Calculated properties

[r2SCAN+rVV10] antipolar o-HfO2 (Pbca), clamped to the polar phase's (011) plane at +3% biaxial strain, in its own lowest orientation (remark: not checked against measurements): min(apc, bpc, cpc) = 5.001 Å, intermediate pseudocubic lattice constant = 5.077 Å, longest pseudocubic lattice constant = 5.388 Å
[ωB97X-D3(BJ)] gaseous InH(NMe3), name: hydrido(trimethylamine)indium: distance from the indium centre to a ligand hydrogen atom = 1.855 Å, r(In-N) = 2.536 Å, θ_H-In-N = 82 °
[transition-state theory on r2SCAN+rVV10] amorphous Al2O3 with 7.2 OH/nm², reaction C2H5O* + H2 → EtOH + H* at a full inhibitor layer of ethanol (bound by EtOH + OH* → C2H5O* + H2O; 5.4 per nm²), 1.11 nm² cell, gas at 10 Pa (remark: this method missed its lab check on layers' densities and losses; one patch of a glass that a learned potential made; the reference surface relaxed to a lower form; the slab has a lower form): Arrhenius activation energy Ea with the adsorbed state as initial state, T = 250 °C = 1.45 eV, log10 of the prefactor of the reaction from the adsorbed state in s⁻¹ at 250 °C = 11.3, log10 of the forward rate constant from the adsorbed state (s⁻¹) at 250 °C = -2.6, log kb (base 10, backward reaction, s⁻¹) at 250 °C = 12.8, Arrhenius activation energy for desorption of the gaseous product at 250 °C = 0.69 eV, log10 of the prefactor of desorption of the gaseous product in s⁻¹ at 250 °C = 18.1
[DFT (r2SCAN)] amorphous In-Ga-Zn oxide (In:Ga:Zn = 4:1:1), O atom (bonded to 4 In; 2.48 Å from the defect) at an O vacancy (charge +2; the missing O was bonded to 3 In and 1 Ga; nearest metals Ga at 1.6 Å, In at 2.1 Å, In at 2.5 Å, In at 2.8 Å and In at 3.3 Å) (remark: not checked against measurements; a learned potential made the glass; without the cell's charged background, about 0.2 eV higher per unit of positive charge; with the core hole its sign may differ): ΔEB(O 1s, initial state) with respect to the pristine-film O average = 0.19 eV, O 1s BE shift (initial state only, same atom, defective minus pristine) = 0.06 eV
[hybrid DFT (HSE06)] trivalent silicon center (three Si-Si back bonds) plus added hydrogen near the (001) Si/SiO2 boundary, 0.8 Å into the Si from interface 2 (remark: one site in one model; a lower structure may be missing; this method missed its lab check): binding energy of H relative to a free H atom (positive if bound), charge state 0 before and after binding = 3.41 eV, H detachment energy to a free atom (electron chemical potential at the Si valence band top, positive if bound) = 3.41 eV, binding energy referenced to a single H atom in vacuum (Fermi level midway between the Si VBM and CBM, positive for exothermic binding) = 3.41 eV, binding energy relative to an isolated H atom with the Fermi level at the Si conduction band minimum (positive = bound) = 3.11 eV
[LAK on r2SCAN geometries] InGaZnO4 in the amorphous phase, O atom (bonded to 1 In, 1 Ga and 1 Zn at 1.83 to 2.12 Å), defect-free, quenched sample 1 (remark: such values missed their lab check; a learned potential made the glass): ¹⁷O quadrupole coupling constant (C_Q) = 4.62 MHz
[r2SCAN with half a core hole] amorphous In-Ga-Zn-O (In:Ga:Zn = 1:3:6), O atom (neighbours Ga at 1.88 Å (which has 4 O), Zn at 2.02 Å (4 O), Zn at 2.03 Å (5 O), Zn at 2.05 Å (4 O)), defect-free, quenched sample 2, 1 eV broadening, energy scale calibrated to ZnO's measured peak (remark: such values missed their lab check; a learned potential made the glass): E_onset (O K-edge, σ = 0.25 Mb) = 532.63 eV, centre of gravity of the oxygen K-edge X-ray absorption spectrum over 528–548 eV = 539.14 eV, energy position of peak 1 of 2 in the O K-edge X-ray absorption near-edge structure = 537.3 eV, E_peak (O K-edge XAS, 2nd of 2 peaks) = 545.8 eV
[hybrid DFT (HSE06)] β-silicon nitride, Si_i defect, charge -1, spin 1/2, about Cs symmetry, nucleus: N with 3 Si at 1.70 to 1.83 Å, 2.85 Å from the atom with the most spin, mean of 2 alike: isotropic ¹⁴N hfcc = 6.08 MHz, ¹⁴N anisotropic hyperfine constant b (A∥ = a + 2b) = 2.23 MHz, quadrupolar coupling constant CQ for nitrogen-14 = -2.16 MHz, ηQ = 0.11, net spin within the atom's Voronoi cell = 0.047 electrons, s-orbital spin population in the atom's PAW sphere = 0.002 electrons